DFT results

Formula	Symmetry	Theory	v_F (rms) [10⁵ m/s]	ρλ [10⁻¹⁶ Ω m²]	ρ_0λ along the optimal transport axis [10⁻¹⁶ Ω m²]	ρλ along the worst axis [10⁻¹⁶ Ω m²]	Charge-current spin polarization P_j (majority spin positive) [%]
O6Sb2Tl	P-31m, trigonal	a sum over the Fermi surface (r2SCAN on LDA's structure, without spin-orbit coupling)	3.75	27.9	21.8	32.4	0.00